[ωB97M-V//ωB97X-D3(BJ)] gaseous NiCl2, name: nickel dichloride: ground-state spin multiplicity = 3
[ωB97M-V//ωB97X-D3(BJ)] gaseous TaEtCl2⁻, anion of: dichloro(ethyl)tantalum (remark: a ground state's spin is unsure): ground-state spin multiplicity = 2
[ωB97M-V//PBE0-D3(BJ)] gaseous W(CO)5(OH2): ground-state spin multiplicity = 1
[ωB97M-V//ωB97X-D3(BJ)] gaseous Ir(Me-amd)2⁻, anion of: bis(N,N'-dimethylacetamidinato)iridium (remark: more diffuse functions might bind the anion more): ground-state spin multiplicity = 1
[ωB97M-V//PBE0-D3(BJ)] gaseous CuEt: ground-state spin multiplicity = 1
[ωB97M-V//ωB97X-D3(BJ)] gaseous Co(SiCl3)(CO)2, name: dicarbonyl(trichlorosilyl)cobalt (remark: a ground state's spin is unsure): ground-state spin multiplicity = 3
[ωB97M-V//ωB97X-D3(BJ)] gaseous InMe(SiMe3)⁺, cation of: methyl(trimethylsilyl)indium: ground-state spin multiplicity = 1
[ωB97M-V//ωB97X-D3(BJ)] gaseous NiO⁺, cation of: nickel monoxide: ground-state spin multiplicity = 4
[ωB97M-V//PBE0-D3(BJ)] gaseous Ru(C2H5)Cp(CO)2: ground-state spin multiplicity = 1
[ωB97M-V//PBE0-D3(BJ)] gaseous [VPh4]2 (remark: a ground state's spin is unsure): ground-state spin multiplicity = 3
[ωB97M-V//ωB97X-D3(BJ)] gaseous V(OMe)4⁺, cation of: tetramethoxovanadium: ground-state spin multiplicity = 1
[ωB97M-V//ωB97X-D3(BJ)] gaseous Mo(CO)(N2)⁻, anion of: carbonyl(dinitrogen)molybdenum (remark: a ground state's spin is unsure; spin-contaminated): ground-state spin multiplicity = 4
[ωB97M-V//ωB97X-D3(BJ)] gaseous W(NtBu), name: (tert-butylimido)tungsten: ground-state spin multiplicity = 3
[ωB97M-V//PBE0-D3(BJ)] gaseous Cu(dmap), dmap: 1-dimethylamino-2-propoxo: ground-state spin multiplicity = 1
[ωB97M-V//ωB97X-D3(BJ)] gaseous MoCpF2⁺, cation of: (cyclopentadienyl)difluoromolybdenum (remark: a ground state's spin is unsure): ground-state spin multiplicity = 3
[ωB97M-V//ωB97X-D3(BJ)] gaseous SiF2(SMe)⁺, cation of: difluoro(methanethiolato)silicon: ground-state spin multiplicity = 1
[ωB97M-V//ωB97X-D3(BJ)] gaseous Co(iPr-amd)⁻, anion of: (N,N'-diisopropylacetamidinato)cobalt (remark: a ground state's spin is unsure): ground-state spin multiplicity = 4
[ωB97M-V//ωB97X-D3(BJ)] gaseous VCl, name: vanadium monochloride: ground-state spin multiplicity = 5
[ωB97M-V//ωB97X-D3(BJ)] gaseous Co(CO)4⁺, cation of: tetracarbonylcobalt (remark: a ground state's spin is unsure): ground-state spin multiplicity = 3
[ωB97M-V//ωB97X-D3(BJ)] gaseous Mo(CH3O)(OH)Br2: ground-state spin multiplicity = 3
[ωB97M-V//PBE0-D3(BJ)] gaseous RuI2 (remark: spin-orbit coupling is treated only roughly): ground-state spin multiplicity = 5
[ωB97M-V//ωB97X-D3(BJ)] gaseous MnH(CO)4⁺, cation of: tetracarbonylhydridomanganese (remark: a ground state's spin is unsure): ground-state spin multiplicity = 4
[ωB97M-V//PBE0-D3(BJ)] gaseous AlBr2: ground-state spin multiplicity = 2
[ωB97M-V//PBE0-D3(BJ)] gaseous Si(NMe2): ground-state spin multiplicity = 2